At the r²SCAN level, an O atom (neighbours Zn at 1.98 Å (which has 4 O), Zn at 1.99 Å (5 O), In at 2.04 Å (4 O), Zn at 2.18 Å (4 O); 3.21 Å from the defect) at an O vacancy (charge +2; the missing O was bonded to 2 In and 1 Ga; nearest metals Ga at 1.9 Å, In at 2.4 Å, In at 2.6 Å, Ga at 3.5 Å and Ga at 3.5 Å) in a-InGaZnO4 obtained at a quenching rate of 270 K ps⁻¹ (remark: such values missed their lab check; a learned potential made the glass) shows a ¹⁷O quadrupolar coupling constant C_Q of -3.80 MHz and an electric-field-gradient (EFG) asymmetry η of 0.73. According to PBE0-D3(BJ)//ωB97X-D3(BJ), the gas-phase dissociative electron attachment e⁻ + GeS2 → GeS⁻ + S (remark: not checked against measurements) has a thermochemical threshold at 0 K of 2.08 eV. According to r²SCAN+rVV10//rev-vdW-DF2, CH3C(CH)CHC(CH2)CH2* → CH3C(C)CHC(CH2)CH2* + H* on Ru(10-15) (remark: the same calculation in rev-vdW-DF2 missed its lab check) has an energy barrier for the surface reaction from the adsorbed initial state of 0.16 eV. According to transition-state theory on HSE06-D3(BJ)//r²SCAN+rVV10, the etch step (*Si)SiI3 + H2O(g) → *SiH + SiI3(OH)(g) (H2O breaking the last Si-Si back bond) on H-Si(111) surface with each top Si atom singly terminated (simulation cell of 1.15 nm²) (remark: r2SCAN+rVV10 missed its lab check on barriers; a lower path may exist) has a base-10 logarithm of the reaction rate in s⁻¹ per unoccupied site, starting from the gaseous reactant at 1 Torr and 25 °C of -27.5, a base-10 logarithm of the reaction rate in s⁻¹ per unoccupied site, starting from the gaseous reactant at 1 Torr and 250 °C of -14.7, a base-10 logarithm of the reaction rate in s⁻¹ per unoccupied site, starting from the gaseous reactant at 1 Torr and 600 °C of -7.8, a log₁₀ of the surface reaction rate constant k (s⁻¹) from the adsorbed state at 25 °C of -22.1 and a log₁₀ of the surface reaction rate constant k (s⁻¹) from the adsorbed state at 250 °C of -8.2. According to ωB97M-V//ωB97X-D3(BJ), gaseous Mo(NtBu)2 (name: bis(tert-butylimido)molybdenum) (remark: not checked against measurements; a ground state's spin is unsure) has a vertical ionization potential of 6.41 eV, an adiabatic ionization energy (AIE) of 6.25 eV, an electron affinity (vertical) of 1.07 eV and an adiabatic electron affinity of 1.40 eV. According to r²SCAN+rVV10, monoclinic Hf0.5Zr0.5O2, space group P21/c, with Y on 9.38% and P on 9.38% of cation sites (zero stress, one Hf13Zr13Y3P3O64 special quasirandom structure (SQS)) (remark: a more distorted form of the stress-free monoclinic phase is lower) has a Bader charge of Y (average) of 2.24 e, a Bader charge of Hf (average) of 2.71 e, a Bader charge of Zr (average) of 2.68 e, a Bader charge of P (average) of 3.78 e and a Bader charge of O (average) of -1.38 e. According to HSE06 ΔSCF on r²SCAN+rVV10 geometries, a C atom (in C6H6N; bonded to H and 2 C, and to Zr of the surface) of the adsorbed product of the step OH* + aniline → NHPh* + H2O on hydroxylated monoclinic ZrO2(-111), with 4.5 bridging OH per nm² (coverage 0.75 per nm²) (remark: not checked against measurements; the product may have lower forms) has a core-level C 1s binding-energy shift (relative to C bonded to H and 2 C in gaseous aniline, 1.39 and 1.40 Å from its heavy neighbours) of -1.40 eV. According to r²SCAN+rVV10//rev-vdW-DF2, Al(CH3) adsorbed on Al/Sc-terminated Al3Sc(111) precovered with 13.8 Al per nm² (1.16 nm² cell) (remark: the same calculation in rev-vdW-DF2 missed its lab check on clean surfaces) has an energy of formation from Al(s), CH4(g) and H2(g) of 0.41 eV and a shift in adsorption energy vs. the clean surface (positive if weaker) of 0.38 eV. According to ωB97M-V//ωB97X-D3(BJ), the gas-phase dissociation MoCpBr2 → MoCpBr + Br (remark: not checked against measurements) has a ΔE_diss(0 K) of 3.29 eV. According to transition-state theory on ωB97M-V//r²SCAN+rVV10, the reaction O-H* + SiCl4 → O-SiCl3* + HCl (first ligand exchange) on α-Al2O3(0001), hydroxylated, 15.3 bridging OH groups/nm² (A = 1.37 nm² per surface cell) (remark: r2SCAN+rVV10 missed its lab check on barriers) has a log₁₀ of the rate of crossing the barrier from the gas, per free site, in s⁻¹, at p = 1 Torr and T = 100 °C of -3.6, a log₁₀ of the rate of crossing the barrier from the gas, per free site, in s⁻¹, at p = 1 Torr and T = 200 °C of -2.6, a log₁₀ of the rate of crossing the barrier from the gas, per free site, in s⁻¹, at p = 1 Torr and T = 300 °C of -1.9, a log₁₀ of the rate of crossing the barrier from the gas, per free site, in s⁻¹, at p = 1 Torr and T = 400 °C of -1.3, a log10 k (s⁻¹) for barrier crossing from the adsorbed state, 100 °C of 1.4 and a log10 k (s⁻¹) for barrier crossing from the adsorbed state, 200 °C of 3.6. At the LAK with a full core hole on r²SCAN geometries level, an O atom (neighbours Zn at 2.04 Å (which has 4 O), In at 2.15 Å (6 O), In at 2.18 Å (6 O), In at 2.41 Å (6 O)) in non-crystalline In-Zn oxide of metal composition In:Zn = 1:1 (sample 4, generated by quenching, no defect introduced, smeared by 1 eV, energy axis anchored to the peak position measured for ZnO) (remark: not checked against measurements; a learned potential made the glass) shows a maximum cross-section σ_max of the 1st of 2 O K-edge absorption peaks of 1.15 Mb and a X-ray absorption cross-section σ at the 2nd of 2 O K-edge peaks of 0.61 Mb. At the ωB97M-V//ωB97X-D3(BJ) level, the gas-phase dissociative ionization e⁻ + ZrCl2(OEt) → ZrCl2⁺ + OEt + 2 e⁻ (remark: not checked against measurements; a structure keeps a stray imaginary mode) shows a thermochemical threshold at 0 K of 12.43 eV. At the CCSD(T)//ωB97X-D3(BJ) level, the gas-phase dissociation InMe2(OSiH3) → InMe(OSiH3) + CH3 (remark: not checked against measurements) shows a ΔE_diss(0 K) of 2.66 eV. According to r²SCAN+rVV10, an O dangling bond (backed by one Al) with F in place of the O near the interface of amorphous Al2O3 on monolayer MoS2 (0.3 Å deep in a-Al2O3, measured from interface 2) (remark: one site in one model; shallow levels aren't counted) has a charge state of lowest formation energy for E_F from E_v to E_c of monolayer MoS2 of 0.00 e. According to r²SCAN, a Zn atom (bonded to 4 O; 3.28 Å from the defect) at an O vacancy holding one H (charge +1; as H on metal; the missing O was bonded to 2 Ga and 1 Zn; nearest metals Ga at 1.7 Å, Zn at 1.8 Å, Ga at 3.0 Å, Zn at 3.5 Å and Zn at 3.5 Å) in non-crystalline Ga-Zn oxide of metal composition Ga:Zn = 1:5 (remark: such values missed their lab check; a learned potential made the glass; includes a lasting rearrangement of the glass; the sign means little, as η is near 1) has a nuclear quadrupole coupling constant C_Q of ⁶⁷Zn of -9.4 MHz and an electric-field-gradient (EFG) asymmetry η of 0.93. According to r²SCAN + a Boltzmann size-effect model, Li2AuGa (space group F-43m) ((110)-oriented single crystal, current direction [1-10], completely diffuse boundary scattering at the surfaces) (remark: not checked against measurements; its bulk resistivity comes from a calculation that missed its lab check) has a 295 K resistivity of a square nanowire, 5 nm × 5 nm cross-section of 26.3 μΩ cm, a 295 K resistivity of a square nanowire, 10 nm × 10 nm cross-section of 17.1 μΩ cm and a 295 K resistivity of a square nanowire, 20 nm × 20 nm cross-section of 12.6 μΩ cm.